Co2AlSi2 [P-3m1] | HSE06 | bulk modulus 204 GPa